Relaxed structures from a DFT study of the etch step *Ga + *AsH + HF(g) + NH3(g) → *Ga-F + *AsH-H + NH3(g) (HF splitting its H-F bond over Ga and AsH, with NH3 as the proton's relay) on GaAs(110), with one OH on each top Ga and one H on each top As

They can include metastable forms and reference structures, such as a clean host or a free molecule. Learned potentials proposed many of the starting structures, and made any amorphous part.

A slab (As30FGa30H28NO12), relaxed in r2SCAN+rVV10 with the first 42 atoms held:
102
Lattice="11.9803 0 0 0 11.2952 0 0 0 27.5" pbc="T T F"
H 0.693 4.458 6.005
H 4.683 4.457 6.003
H 8.671 4.458 6
H 0.688 10.106 6.002
H 4.677 10.106 6
H 8.676 10.107 6.001
O 3.862 4.509 6.504
O 7.853 4.507 6.505
O 11.853 4.505 6.507
O 3.858 10.156 6.504
O 7.857 10.155 6.505
O 11.848 10.156 6.504
H 2.028 2.266 6.864
H 6.022 2.264 6.863
H 10.014 2.266 6.864
H 2.027 7.912 6.863
H 6.022 7.912 6.863
H 10.016 7.911 6.863
Ga 0.007 5.607 7.942
Ga 4 5.609 7.94
Ga 7.993 5.608 7.94
Ga 0.006 11.257 7.94
Ga 3.999 11.257 7.94
Ga 7.994 11.256 7.94
As 2.003 1.36 8.065
As 5.997 1.359 8.065
As 9.991 1.36 8.066
As 2.004 7.007 8.065
As 5.997 7.007 8.065
As 9.991 7.006 8.065
Ga 1.995 2.848 10.015
Ga 5.989 2.847 10.014
Ga 9.982 2.848 10.015
As 0 4.254 9.992
As 3.993 4.253 9.988
As 7.986 4.253 9.988
Ga 1.995 8.495 10.015
Ga 5.989 8.495 10.014
Ga 9.983 8.493 10.014
As -0.001 9.901 9.988
As 3.993 9.901 9.988
As 7.987 9.9 9.988
Ga 0.011 0.014 11.985
Ga 7.972 0.008 11.989
As 2.005 1.421 11.996
As 5.982 1.42 12.002
As 9.981 1.414 11.986
Ga 3.998 5.632 12.003
Ga 0.009 5.659 11.99
Ga 7.972 5.652 11.989
As 2.006 7.061 11.994
As 5.983 7.064 11.998
As 9.981 7.06 11.986
Ga 3.993 11.285 12
Ga 9.991 2.892 13.928
Ga 9.985 8.556 13.911
Ga 2 2.835 13.989
Ga 5.981 2.797 14.026
As 4.001 4.235 14.015
As 7.967 4.246 13.99
As 0.016 4.269 13.996
Ga 1.995 8.476 13.984
Ga 5.981 8.468 13.998
As 0.018 9.918 13.988
As 3.99 9.883 14.002
As 7.966 9.906 13.991
As 10.001 7.1 15.848
As 2.004 1.339 15.936
As 9.989 1.426 15.857
As 1.994 6.987 15.947
As 5.985 1.283 15.987
Ga 11.934 5.643 16.033
Ga 8.055 5.673 15.974
As 5.983 6.964 15.965
Ga 8.05 11.266 16.034
Ga 11.945 11.292 16.027
Ga 3.971 5.555 16.09
Ga 3.969 11.172 16.093
H 2.04 2.254 17.132
H 10.007 2.308 17.074
H 2.042 7.908 17.137
H 9.984 7.97 17.073
H 6.002 2.196 17.187
H 6.008 7.886 17.156
O 3.75 10.004 17.431
O 3.755 4.443 17.487
O 8.263 4.603 17.464
O 11.498 4.627 17.484
O 8.282 10.186 17.485
O 11.577 10.253 17.477
H 9.213 10.184 17.75
H 9.174 4.568 17.79
H 0.276 4.339 18.003
H 4.584 4.276 17.964
H 0.384 9.985 17.962
H 4.5 10.024 18.083
H 7.135 4.199 18.237
F 6.274 3.932 18.662
H 6.799 10.071 18.749
N 5.889 10.056 19.216
H 5.874 9.245 19.824
H 5.849 10.868 19.821

A slab (As30FGa30H28NO12), relaxed in r2SCAN+rVV10 with the first 42 atoms held:
102
Lattice="11.9803 0 0 0 11.2952 0 0 0 27.5" pbc="T T F"
H 0.693 4.458 6.005
H 4.683 4.457 6.003
H 8.671 4.458 6
H 0.688 10.106 6.002
H 4.677 10.106 6
H 8.676 10.107 6.001
O 3.862 4.509 6.504
O 7.853 4.507 6.505
O 11.853 4.505 6.507
O 3.858 10.156 6.504
O 7.857 10.155 6.505
O 11.848 10.156 6.504
H 2.028 2.266 6.864
H 6.022 2.264 6.863
H 10.014 2.266 6.864
H 2.027 7.912 6.863
H 6.022 7.912 6.863
H 10.016 7.911 6.863
Ga 0.007 5.607 7.942
Ga 4 5.609 7.94
Ga 7.993 5.608 7.94
Ga 0.006 11.257 7.94
Ga 3.999 11.257 7.94
Ga 7.994 11.256 7.94
As 2.003 1.36 8.065
As 5.997 1.359 8.065
As 9.991 1.36 8.066
As 2.004 7.007 8.065
As 5.997 7.007 8.065
As 9.991 7.006 8.065
Ga 1.995 2.848 10.015
Ga 5.989 2.847 10.014
Ga 9.982 2.848 10.015
As 0 4.254 9.992
As 3.993 4.253 9.988
As 7.986 4.253 9.988
Ga 1.995 8.495 10.015
Ga 5.989 8.495 10.014
Ga 9.983 8.493 10.014
As -0.001 9.901 9.988
As 3.993 9.901 9.988
As 7.987 9.9 9.988
As 5.99 1.394 11.944
Ga 11.978 0.005 11.985
As 2 1.407 11.997
As 9.976 1.408 11.999
Ga 0.001 5.644 12.004
Ga 3.978 5.67 11.982
Ga 8.001 5.672 11.979
As 1.989 7.076 11.991
As 5.99 7.067 12.005
As 9.993 7.075 11.994
Ga 3.993 11.275 12.014
Ga 7.984 11.27 12.02
Ga 5.989 2.928 13.809
Ga 1.998 2.825 13.985
Ga 9.989 2.838 13.979
As 0.006 4.246 14.012
As 3.97 4.268 13.972
As 8.008 4.271 13.969
Ga 5.982 8.43 14.04
Ga 1.998 8.498 13.977
Ga 9.978 8.489 13.986
As 4.009 9.884 14.045
As 11.977 9.89 13.974
As 7.968 9.878 14.06
As 5.995 1.489 15.706
As 2.006 1.335 15.946
As 10.003 1.344 15.937
As 1.988 7.029 15.92
As 9.978 6.999 15.929
Ga 4.075 0.034 16.036
Ga 7.933 0.059 16.041
As 5.958 6.886 15.997
Ga 0.013 11.206 16.018
Ga 3.899 5.526 16.088
Ga 0.007 5.617 16.059
Ga 8.011 5.554 16.064
H 5.981 2.462 16.843
H 2.003 2.253 17.138
H 10.042 2.264 17.127
H 1.985 7.942 17.115
H 9.991 7.911 17.126
H 5.966 7.804 17.192
O 11.973 9.946 17.324
O 8.151 4.406 17.49
O 3.41 4.511 17.498
O 11.891 4.54 17.515
O 4.467 10.321 17.504
H 6.713 10.329 17.722
O 7.645 10.598 17.673
H 3.954 3.761 17.781
H 0.793 4.398 17.881
H 9.041 4.475 17.857
H 11.901 10.305 18.213
H 4.327 10.874 18.284
H 7.368 2.812 18.632
F 4.509 2.014 18.658
H 7.324 1.159 18.802
H 5.538 2.033 18.903
N 6.927 2.04 19.138
H 7.157 2.137 20.12

A slab (As30FGa30H28NO12), relaxed in r2SCAN+rVV10 with the first 42 atoms held:
102
Lattice="11.9803 0 0 0 11.2952 0 0 0 27.5" pbc="T T F"
H 0.693 4.458 6.005
H 4.683 4.457 6.003
H 8.671 4.458 6
H 0.688 10.106 6.002
H 4.677 10.106 6
H 8.676 10.107 6.001
O 3.862 4.509 6.504
O 7.853 4.507 6.505
O 11.853 4.505 6.507
O 3.858 10.156 6.504
O 7.857 10.155 6.505
O 11.848 10.156 6.504
H 2.028 2.266 6.864
H 6.022 2.264 6.863
H 10.014 2.266 6.864
H 2.027 7.912 6.863
H 6.022 7.912 6.863
H 10.016 7.911 6.863
Ga 0.007 5.607 7.942
Ga 4 5.609 7.94
Ga 7.993 5.608 7.94
Ga 0.006 11.257 7.94
Ga 3.999 11.257 7.94
Ga 7.994 11.256 7.94
As 2.003 1.36 8.065
As 5.997 1.359 8.065
As 9.991 1.36 8.066
As 2.004 7.007 8.065
As 5.997 7.007 8.065
As 9.991 7.006 8.065
Ga 1.995 2.848 10.015
Ga 5.989 2.847 10.014
Ga 9.982 2.848 10.015
As 0 4.254 9.992
As 3.993 4.253 9.988
As 7.986 4.253 9.988
Ga 1.995 8.495 10.015
Ga 5.989 8.495 10.014
Ga 9.983 8.493 10.014
As -0.001 9.901 9.988
As 3.993 9.901 9.988
As 7.987 9.9 9.988
Ga 4.001 0.003 11.986
Ga 11.968 0 11.996
As 1.994 1.405 11.982
As 5.993 1.413 11.983
As 9.977 1.411 11.994
Ga 0.004 5.643 12.005
Ga 3.99 5.657 11.995
Ga 7.991 5.666 11.977
As 1.994 7.073 11.991
As 5.988 7.068 12.001
As 9.992 7.066 11.996
Ga 7.983 11.279 12.008
Ga 5.99 2.876 13.93
Ga 2.002 8.545 13.941
Ga 2.005 2.837 13.951
Ga 9.995 2.843 13.971
As 8 4.245 13.951
As 0.011 4.252 14.015
As 3.986 4.261 14.001
Ga 5.961 8.452 14.018
Ga 9.985 8.461 14.002
As 4.008 9.924 13.997
As 7.975 9.856 14.018
As 11.96 9.904 14.012
As 2.03 1.359 15.899
As 6.022 1.436 15.882
As 9.983 1.363 15.931
As 9.986 6.94 15.944
As 1.993 7.097 15.874
Ga 0.027 0.005 16.033
Ga 4.064 0.013 16.038
Ga 7.976 5.533 16.009
As 5.954 6.916 15.963
Ga 7.965 11.271 16.003
Ga 0.071 5.611 16.079
Ga 3.88 5.575 16.088
H 1.98 2.298 17.068
H 6.049 2.326 17.09
H 9.969 2.29 17.116
H 9.922 7.856 17.142
H 2 7.997 17.08
H 6.025 7.822 17.163
O 7.985 4.266 17.311
O 4.239 10.14 17.438
O 7.787 10.132 17.427
O 0.252 4.55 17.524
O 3.314 4.646 17.527
H 5.18 10.027 17.626
O 0.217 10.398 17.611
H 1.198 4.521 17.749
H 3.741 3.819 17.808
H 11.4 9.93 17.876
H 8.15 4.616 18.191
H 7.88 10.59 18.268
F 3.936 2.123 18.529
H 1.64 0.096 18.905
H 3.272 1.348 18.891
H 3.155 10.781 18.908
N 2.575 0.242 19.285
H 2.524 0.158 20.293

A slab (As30FGa30H25O12), relaxed in r2SCAN+rVV10 with the first 42 atoms held:
98
Lattice="11.9803 0 0 0 11.2952 0 0 0 27.5" pbc="T T F"
H 0.693 4.458 6.005
H 4.683 4.457 6.003
H 8.671 4.458 6
H 0.688 10.106 6.002
H 4.677 10.106 6
H 8.676 10.107 6.001
O 3.862 4.509 6.504
O 7.853 4.507 6.505
O 11.853 4.505 6.507
O 3.858 10.156 6.504
O 7.857 10.155 6.505
O 11.848 10.156 6.504
H 2.028 2.266 6.864
H 6.022 2.264 6.863
H 10.014 2.266 6.864
H 2.027 7.912 6.863
H 6.022 7.912 6.863
H 10.016 7.911 6.863
Ga 0.007 5.607 7.942
Ga 4 5.609 7.94
Ga 7.993 5.608 7.94
Ga 0.006 11.257 7.94
Ga 3.999 11.257 7.94
Ga 7.994 11.256 7.94
As 2.003 1.36 8.065
As 5.997 1.359 8.065
As 9.991 1.36 8.066
As 2.004 7.007 8.065
As 5.997 7.007 8.065
As 9.991 7.006 8.065
Ga 1.995 2.848 10.015
Ga 5.989 2.847 10.014
Ga 9.982 2.848 10.015
As 0 4.254 9.992
As 3.993 4.253 9.988
As 7.986 4.253 9.988
Ga 1.995 8.495 10.015
Ga 5.989 8.495 10.014
Ga 9.983 8.493 10.014
As -0.001 9.901 9.988
As 3.993 9.901 9.988
As 7.987 9.9 9.988
Ga 4.001 0.023 11.983
Ga 7.986 0.001 11.99
Ga 11.974 0.022 11.979
As 1.998 1.427 11.994
As 5.999 1.428 11.993
As 9.977 1.427 11.997
Ga 3.996 5.637 12.014
Ga 7.989 5.631 12.002
Ga 11.975 5.631 12.022
As 1.996 7.036 11.961
As 5.989 7.049 11.987
As 9.986 7.047 11.982
Ga 2.005 8.552 13.845
Ga 5.967 8.494 13.943
Ga 10.014 8.494 13.935
Ga 1.991 2.833 13.992
Ga 9.979 2.827 14.004
Ga 5.994 2.854 13.979
As 3.985 4.249 14.049
As 7.992 4.265 14.024
As 0.005 9.916 13.967
As 4 9.922 13.979
As 7.99 9.856 13.965
As 11.978 4.242 14.057
F 2.013 7.443 15.276
As 1.993 1.319 15.928
As 6.019 1.318 15.883
As 9.964 1.294 15.926
As 5.936 7.056 15.919
As 10.034 7.067 15.915
Ga 7.99 5.71 16.031
Ga 7.982 11.182 16.01
Ga 11.964 11.217 16.044
Ga 4.016 11.241 16.05
Ga 4.19 5.373 16.237
Ga 11.729 5.333 16.26
H 1.97 2.212 17.145
H 6.061 2.206 17.094
H 9.984 2.178 17.14
H 5.998 7.964 17.116
H 10.02 7.978 17.112
As 1.979 5.77 17.261
O 5.09 4.294 17.43
O 7.764 10.084 17.442
O 11.049 4.183 17.481
O 8.148 4.666 17.507
O 11.844 10.13 17.487
O 3.932 10.192 17.522
H 10.102 4.325 17.65
H 7.268 4.391 17.8
H 2.014 7.133 17.878
H 0.727 9.918 17.854
H 4.798 10.093 17.934
H 8.54 10.055 18.012
H 4.512 3.863 18.067
H 1.985 4.955 18.536

A slab (As30FGa30H25O12), relaxed in r2SCAN+rVV10 with the first 42 atoms held:
98
Lattice="11.9803 0 0 0 11.2952 0 0 0 27.5" pbc="T T F"
H 0.693 4.458 6.005
H 4.683 4.457 6.003
H 8.671 4.458 6
H 0.688 10.106 6.002
H 4.677 10.106 6
H 8.676 10.107 6.001
O 3.862 4.509 6.504
O 7.853 4.507 6.505
O 11.853 4.505 6.507
O 3.858 10.156 6.504
O 7.857 10.155 6.505
O 11.848 10.156 6.504
H 2.028 2.266 6.864
H 6.022 2.264 6.863
H 10.014 2.266 6.864
H 2.027 7.912 6.863
H 6.022 7.912 6.863
H 10.016 7.911 6.863
Ga 0.007 5.607 7.942
Ga 4 5.609 7.94
Ga 7.993 5.608 7.94
Ga 0.006 11.257 7.94
Ga 3.999 11.257 7.94
Ga 7.994 11.256 7.94
As 2.003 1.36 8.065
As 5.997 1.359 8.065
As 9.991 1.36 8.066
As 2.004 7.007 8.065
As 5.997 7.007 8.065
As 9.991 7.006 8.065
Ga 1.995 2.848 10.015
Ga 5.989 2.847 10.014
Ga 9.982 2.848 10.015
As 0 4.254 9.992
As 3.993 4.253 9.988
As 7.986 4.253 9.988
Ga 1.995 8.495 10.015
Ga 5.989 8.495 10.014
Ga 9.983 8.493 10.014
As -0.001 9.901 9.988
As 3.993 9.901 9.988
As 7.987 9.9 9.988
Ga 3.998 0.024 11.98
Ga 7.985 0.005 11.99
Ga 11.973 0.027 11.976
As 1.996 1.43 11.994
As 5.996 1.431 11.999
As 9.973 1.43 11.999
Ga 3.995 5.634 12.014
Ga 7.986 5.631 12.008
Ga 11.977 5.634 12.017
As 1.996 7.035 11.956
As 5.988 7.045 11.984
As 9.985 7.046 11.985
Ga 1.992 8.547 13.84
Ga 5.961 8.502 13.931
Ga 10.014 8.504 13.931
Ga 1.996 2.836 13.993
Ga 5.977 2.834 14.007
Ga 9.992 2.831 14.007
As 7.987 4.247 14.033
As 0.002 9.925 13.964
As 3.987 9.917 13.967
As 7.986 9.858 13.959
As 0.006 4.249 14.05
As 3.986 4.253 14.051
F 1.973 7.431 15.262
As 1.999 1.327 15.927
As 6.012 1.286 15.913
As 9.965 1.288 15.919
As 5.926 7.072 15.911
As 10.059 7.073 15.909
Ga 7.991 5.741 15.977
Ga 4 11.222 16.042
Ga 7.99 11.167 16.014
Ga 11.975 11.225 16.044
Ga 4.211 5.342 16.26
Ga 11.771 5.342 16.255
H 6.007 2.139 17.147
H 2.003 2.211 17.148
H 6.016 7.986 17.103
H 10.021 7.989 17.101
H 9.976 2.144 17.151
As 2.002 5.757 17.276
O 7.991 4.598 17.431
O 7.877 10.04 17.437
O 4.951 4.203 17.464
O 11.033 4.206 17.463
H 5.919 4.278 17.491
H 10.067 4.283 17.494
O 3.867 10.113 17.47
O 11.85 10.137 17.487
H 0.736 9.913 17.843
H 2.016 7.134 17.859
H 4.673 10.106 17.996
H 8.657 10.091 17.999
H 7.989 5.07 18.27
H 2.005 4.963 18.558

A slab (As30FGa30H25O12), relaxed in r2SCAN+rVV10 with the first 42 atoms held:
98
Lattice="11.9803 0 0 0 11.2952 0 0 0 27.5" pbc="T T F"
H 0.693 4.458 6.005
H 4.683 4.457 6.003
H 8.671 4.458 6
H 0.688 10.106 6.002
H 4.677 10.106 6
H 8.676 10.107 6.001
O 3.862 4.509 6.504
O 7.853 4.507 6.505
O 11.853 4.505 6.507
O 3.858 10.156 6.504
O 7.857 10.155 6.505
O 11.848 10.156 6.504
H 2.028 2.266 6.864
H 6.022 2.264 6.863
H 10.014 2.266 6.864
H 2.027 7.912 6.863
H 6.022 7.912 6.863
H 10.016 7.911 6.863
Ga 0.007 5.607 7.942
Ga 4 5.609 7.94
Ga 7.993 5.608 7.94
Ga 0.006 11.257 7.94
Ga 3.999 11.257 7.94
Ga 7.994 11.256 7.94
As 2.003 1.36 8.065
As 5.997 1.359 8.065
As 9.991 1.36 8.066
As 2.004 7.007 8.065
As 5.997 7.007 8.065
As 9.991 7.006 8.065
Ga 1.995 2.848 10.015
Ga 5.989 2.847 10.014
Ga 9.982 2.848 10.015
As 0 4.254 9.992
As 3.993 4.253 9.988
As 7.986 4.253 9.988
Ga 1.995 8.495 10.015
Ga 5.989 8.495 10.014
Ga 9.983 8.493 10.014
As -0.001 9.901 9.988
As 3.993 9.901 9.988
As 7.987 9.9 9.988
Ga 0.012 0.003 12.001
As 2.007 1.412 12.011
As 5.992 1.416 11.995
As 9.986 1.405 11.985
Ga 7.993 5.631 11.999
Ga 3.983 5.662 11.972
Ga 11.957 5.686 11.97
As 6.002 7.03 11.956
As 1.988 7.075 11.997
As 9.969 7.093 12.003
Ga 4.012 11.284 12.024
Ga 7.981 11.292 11.988
Ga 1.964 2.918 13.931
Ga 5.946 2.825 13.987
Ga 9.956 2.843 13.952
As 7.96 4.231 14.006
As 3.978 4.258 13.959
As 11.928 4.293 13.961
Ga 6.024 8.392 13.954
Ga 2.017 8.48 14.001
Ga 10.005 8.572 13.962
As 4.052 9.818 14.008
As 0.055 9.94 14.034
As 7.963 9.895 13.981
As 5.851 1.33 15.941
As 9.954 1.353 15.89
As 6.022 6.922 15.924
As 2.017 6.967 15.933
As 9.971 7.086 15.881
Ga 7.929 0.019 15.977
Ga 4.02 5.553 16.021
Ga 11.932 5.666 15.998
As 1.59 1.863 16.113
Ga 8.048 5.589 16.055
Ga 0.013 11.271 16.111
Ga 4.349 10.664 16.291
H 0.89 2.988 16.84
F 2.625 10.56 16.843
H 2.838 1.757 16.93
H 9.915 2.273 17.08
H 2.027 7.877 17.133
H 5.902 7.901 17.067
H 9.995 7.963 17.104
H 5.963 2.205 17.161
O 3.91 4.362 17.388
O 11.667 4.571 17.446
O 7.9 10.179 17.412
O 8.149 4.502 17.498
O 5.172 9.709 17.569
O 11.802 10.238 17.574
H 6.118 9.924 17.684
H 9.052 4.479 17.837
H 0.699 10.043 17.923
H 8.626 10.314 18.028
H 4.559 4.53 18.079
H 0.222 4.821 18.206

A slab (As30FGa30H25O12), relaxed in r2SCAN+rVV10 with the first 42 atoms held:
98
Lattice="11.9803 0 0 0 11.2952 0 0 0 27.5" pbc="T T F"
H 0.693 4.458 6.005
H 4.683 4.457 6.003
H 8.671 4.458 6
H 0.688 10.106 6.002
H 4.677 10.106 6
H 8.676 10.107 6.001
O 3.862 4.509 6.504
O 7.853 4.507 6.505
O 11.853 4.505 6.507
O 3.858 10.156 6.504
O 7.857 10.155 6.505
O 11.848 10.156 6.504
H 2.028 2.266 6.864
H 6.022 2.264 6.863
H 10.014 2.266 6.864
H 2.027 7.912 6.863
H 6.022 7.912 6.863
H 10.016 7.911 6.863
Ga 0.007 5.607 7.942
Ga 4 5.609 7.94
Ga 7.993 5.608 7.94
Ga 0.006 11.257 7.94
Ga 3.999 11.257 7.94
Ga 7.994 11.256 7.94
As 2.003 1.36 8.065
As 5.997 1.359 8.065
As 9.991 1.36 8.066
As 2.004 7.007 8.065
As 5.997 7.007 8.065
As 9.991 7.006 8.065
Ga 1.995 2.848 10.015
Ga 5.989 2.847 10.014
Ga 9.982 2.848 10.015
As 0 4.254 9.992
As 3.993 4.253 9.988
As 7.986 4.253 9.988
Ga 1.995 8.495 10.015
Ga 5.989 8.495 10.014
Ga 9.983 8.493 10.014
As -0.001 9.901 9.988
As 3.993 9.901 9.988
As 7.987 9.9 9.988
Ga 4 0.023 11.979
Ga 7.986 0.001 11.992
Ga 11.971 0.023 11.982
As 1.995 1.427 11.994
As 5.998 1.427 11.997
As 9.974 1.428 11.993
Ga 3.996 5.632 12.018
Ga 7.984 5.632 12.003
Ga 11.978 5.64 12.016
As 1.998 7.039 11.961
As 5.986 7.046 11.983
As 9.983 7.048 11.987
Ga 1.99 8.556 13.843
Ga 5.957 8.493 13.936
Ga 10.007 8.494 13.943
Ga 2.002 2.832 13.992
Ga 5.995 2.829 14.004
Ga 9.978 2.852 13.98
As 0.008 4.247 14.049
As 7.982 4.266 14.026
As 3.99 9.92 13.968
As 7.983 9.854 13.963
As 11.973 9.925 13.978
As 3.993 4.242 14.054
F 1.979 7.444 15.271
As 1.999 1.32 15.929
As 6.013 1.294 15.925
As 9.95 1.316 15.884
As 5.935 7.064 15.916
As 10.036 7.056 15.921
Ga 7.981 5.712 16.031
Ga 4.012 11.223 16.046
Ga 7.99 11.176 16.009
Ga 11.956 11.243 16.05
Ga 11.779 5.371 16.236
Ga 4.24 5.331 16.258
H 2.021 2.214 17.145
H 5.998 2.17 17.143
H 9.906 2.201 17.097
H 5.948 7.975 17.112
H 9.981 7.959 17.121
As 2.012 5.776 17.259
O 10.88 4.294 17.431
O 8.202 10.073 17.438
O 4.92 4.178 17.476
O 7.823 4.666 17.506
O 4.134 10.14 17.492
O 0.059 10.183 17.516
H 5.866 4.322 17.649
H 8.704 4.389 17.799
H 3.269 9.904 17.844
H 1.98 7.141 17.872
H 11.174 10.085 17.929
H 7.425 10.045 18.006
H 11.46 3.852 18.058
H 2.006 4.969 18.539

A slab (As30FGa30H25O12), relaxed in r2SCAN+rVV10 with the first 42 atoms held:
98
Lattice="11.9803 0 0 0 11.2952 0 0 0 27.5" pbc="T T F"
H 0.693 4.458 6.005
H 4.683 4.457 6.003
H 8.671 4.458 6
H 0.688 10.106 6.002
H 4.677 10.106 6
H 8.676 10.107 6.001
O 3.862 4.509 6.504
O 7.853 4.507 6.505
O 11.853 4.505 6.507
O 3.858 10.156 6.504
O 7.857 10.155 6.505
O 11.848 10.156 6.504
H 2.028 2.266 6.864
H 6.022 2.264 6.863
H 10.014 2.266 6.864
H 2.027 7.912 6.863
H 6.022 7.912 6.863
H 10.016 7.911 6.863
Ga 0.007 5.607 7.942
Ga 4 5.609 7.94
Ga 7.993 5.608 7.94
Ga 0.006 11.257 7.94
Ga 3.999 11.257 7.94
Ga 7.994 11.256 7.94
As 2.003 1.36 8.065
As 5.997 1.359 8.065
As 9.991 1.36 8.066
As 2.004 7.007 8.065
As 5.997 7.007 8.065
As 9.991 7.006 8.065
Ga 1.995 2.848 10.015
Ga 5.989 2.847 10.014
Ga 9.982 2.848 10.015
As 0 4.254 9.992
As 3.993 4.253 9.988
As 7.986 4.253 9.988
Ga 1.995 8.495 10.015
Ga 5.989 8.495 10.014
Ga 9.983 8.493 10.014
As -0.001 9.901 9.988
As 3.993 9.901 9.988
As 7.987 9.9 9.988
Ga 3.998 0.024 11.98
Ga 7.985 0.005 11.99
Ga 11.973 0.027 11.976
As 1.996 1.43 11.994
As 5.996 1.431 11.999
As 9.974 1.43 12
Ga 3.995 5.634 12.014
Ga 7.986 5.631 12.008
Ga 11.976 5.634 12.017
As 1.996 7.035 11.956
As 5.988 7.045 11.984
As 9.985 7.046 11.985
Ga 1.992 8.547 13.84
Ga 5.961 8.502 13.931
Ga 10.014 8.504 13.931
Ga 1.996 2.836 13.993
Ga 5.977 2.834 14.007
Ga 9.992 2.831 14.007
As 7.987 4.247 14.033
As 0.002 9.925 13.964
As 3.987 9.917 13.967
As 7.986 9.858 13.959
As 0.006 4.249 14.05
As 3.986 4.253 14.051
F 1.972 7.432 15.262
As 1.999 1.327 15.927
As 6.012 1.286 15.913
As 9.965 1.288 15.919
As 5.926 7.073 15.911
As 10.059 7.073 15.91
Ga 7.991 5.742 15.977
Ga 4 11.221 16.042
Ga 7.99 11.166 16.014
Ga 11.975 11.225 16.044
Ga 4.212 5.342 16.26
Ga 11.771 5.343 16.255
H 6.007 2.139 17.147
H 2.003 2.211 17.148
H 6.016 7.987 17.103
H 10.02 7.99 17.101
H 9.976 2.144 17.151
As 2.002 5.757 17.276
O 7.99 4.598 17.431
O 7.878 10.038 17.435
O 4.952 4.203 17.464
O 11.034 4.206 17.463
H 5.919 4.278 17.491
H 10.067 4.283 17.494
O 3.867 10.112 17.469
O 11.85 10.138 17.488
H 0.737 9.91 17.84
H 2.016 7.133 17.86
H 4.672 10.107 17.997
H 8.654 10.095 18.002
H 7.988 5.07 18.27
H 2.006 4.962 18.558

A slab (As30FGa30H25O12), relaxed in r2SCAN+rVV10 with the first 42 atoms held:
98
Lattice="11.9803 0 0 0 11.2952 0 0 0 27.5" pbc="T T F"
H 0.693 4.458 6.005
H 4.682 4.457 6.003
H 8.671 4.458 6
H 0.688 10.106 6.002
H 4.677 10.106 6
H 8.676 10.107 6.001
O 3.862 4.509 6.504
O 7.853 4.507 6.505
O 11.853 4.505 6.507
O 3.858 10.156 6.504
O 7.857 10.155 6.505
O 11.848 10.156 6.504
H 2.028 2.266 6.864
H 6.022 2.264 6.863
H 10.014 2.266 6.864
H 2.027 7.912 6.863
H 6.022 7.912 6.863
H 10.016 7.911 6.863
Ga 0.007 5.608 7.942
Ga 4 5.609 7.94
Ga 7.993 5.608 7.94
Ga 0.006 11.257 7.94
Ga 3.999 11.257 7.94
Ga 7.994 11.256 7.94
As 2.003 1.36 8.065
As 5.998 1.359 8.064
As 9.991 1.36 8.066
As 2.004 7.007 8.065
As 5.997 7.007 8.065
As 9.991 7.006 8.065
Ga 1.995 2.848 10.015
Ga 5.989 2.847 10.014
Ga 9.982 2.848 10.015
As 0 4.254 9.992
As 3.993 4.253 9.988
As 7.986 4.253 9.988
Ga 1.995 8.494 10.015
Ga 5.989 8.495 10.014
Ga 9.983 8.494 10.014
As -0.001 9.901 9.988
As 3.993 9.901 9.988
As 7.987 9.9 9.988
Ga 4 0.02 11.982
Ga 7.984 0.001 11.99
Ga 11.972 0.027 11.979
As 1.998 1.428 11.994
As 5.997 1.428 11.998
As 9.973 1.428 11.994
Ga 3.998 5.635 12.016
Ga 7.987 5.63 12.004
Ga 11.975 5.639 12.017
As 1.997 7.037 11.96
As 5.99 7.047 11.983
As 9.984 7.049 11.986
Ga 1.985 8.554 13.843
Ga 5.964 8.491 13.938
Ga 10.011 8.495 13.943
Ga 2.002 2.84 13.986
Ga 5.989 2.835 14
Ga 9.974 2.84 13.99
As 0.003 4.242 14.048
As 7.985 4.263 14.028
As 3.99 9.911 13.972
As 7.985 9.855 13.962
As 11.975 9.93 13.974
As 3.994 4.252 14.053
F 1.93 7.44 15.269
As 2.004 1.33 15.918
As 6.01 1.296 15.914
As 9.95 1.302 15.903
As 5.952 7.066 15.921
As 10.052 7.057 15.919
Ga 7.995 5.713 16.033
Ga 4.007 11.221 16.04
Ga 7.982 11.17 16.012
Ga 11.965 11.248 16.047
Ga 11.793 5.369 16.232
Ga 4.255 5.333 16.262
H 2.033 2.219 17.138
H 6.002 2.17 17.135
H 9.917 2.196 17.109
H 6.019 7.975 17.116
H 10.043 7.967 17.117
As 2.025 5.778 17.258
O 10.898 4.284 17.425
O 7.879 10.051 17.439
O 4.933 4.178 17.478
O 7.841 4.664 17.507
O 3.851 10.115 17.468
O 11.834 10.205 17.522
H 5.88 4.321 17.649
H 8.722 4.386 17.794
H 0.719 9.912 17.829
H 2.016 7.146 17.866
H 4.642 10.116 18.017
H 8.676 10.072 17.978
H 11.477 3.879 18.079
H 2.025 4.977 18.542
